Computed values

La2CoO4 in P42/ncm; r²SCAN+U; max. atomic moment: 2.47 μB; volume magnetization μ0M: 0.00 T; ferromagnetic stabilization energy relative to the lowest competing magnetic order: -84 meV per magnetic atom [measured: La2CoO4 (Cmce): ordered moment = 2.9 μB (for Co)]
Fe4Co8Ga3Si in R-3m; r²SCAN; max. atomic moment: 2.97 μB; volume magnetization μ0M: 1.37 T; absolute value of the spin polarization at EF: 51 %; ferromagnetic stabilization energy relative to the lowest competing magnetic order: 94 meV per magnetic atom
spinel Co3Se4 in Fd-3m; r²SCAN (remark: the magnetic order is undecided); max. atomic moment: 2.04 μB; volume magnetization μ0M: 0.00 T
CrS16W7 in P-6m2; HSE06+D3; max. atomic moment: 1.52 μB; volume magnetization μ0M: 0.00 T
Al8FeY2 in P4/mmm; r²SCAN; max. atomic moment: 1.67 μB; volume magnetization μ0M: 0.00 T; absolute value of the spin polarization at EF: 0.00 %; ferromagnetic stabilization energy relative to the lowest competing magnetic order: -113 meV per magnetic atom
RbK2CrO4 in Fmm2; r²SCAN+U (remark: the magnetic order is undecided); max. atomic moment: 0.77 μB; volume magnetization μ0M: 0.00 T; ferromagnetic stabilization energy relative to the lowest competing magnetic order: 0.0 meV per magnetic atom
Cl48K7PbRb16Rh8 in Cm; r²SCAN (remark: the magnetic order is undecided); max. atomic moment: 0.69 μB; volume magnetization μ0M: 0.00 T; ferromagnetic stabilization energy relative to the lowest competing magnetic order: 0.0 meV per magnetic atom
F6Li2Tc in P-31m; r²SCAN+rVV10; max. atomic moment: 1.74 μB; volume magnetization μ0M: 0.00 T; ferromagnetic stabilization energy relative to the lowest competing magnetic order: -2 meV per magnetic atom
Co14Pd in P42/mnm; r²SCAN; max. atomic moment: 2.07 μB; volume magnetization μ0M: 1.82 T; absolute value of the spin polarization at EF: 73 %; ferromagnetic stabilization energy relative to the lowest competing magnetic order: 135 meV per magnetic atom
Co2RuSi2 in Pmma; r²SCAN (remark: the magnetic order is undecided); max. atomic moment: 0.87 μB; volume magnetization μ0M: 0.34 T; absolute value of the spin polarization at EF: 34 %; ferromagnetic stabilization energy relative to the lowest competing magnetic order: 1 meV per magnetic atom
F6GaV in R-3; r²SCAN+rVV10 (remark: the magnetic order is undecided); max. atomic moment: 1.54 μB; volume magnetization μ0M: 0.25 T; ferromagnetic stabilization energy relative to the lowest competing magnetic order: 0.0 meV per magnetic atom
MnO7RuSr3 in I4mm; r²SCAN (remark: the magnetic order is undecided); max. atomic moment: 2.68 μB; volume magnetization μ0M: 0.00 T; absolute value of the spin polarization at EF: 0.00 %; ferromagnetic stabilization energy relative to the lowest competing magnetic order: -12 meV per magnetic atom